Calculated properties

Within PET-OMat-S (machine-learned potential), SmCuGe (P4/nmm) (remark: not the ground state) is found to have a lowest optical-branch frequency at the BZ center (negative for an imaginary mode) of 90.75 cm-1.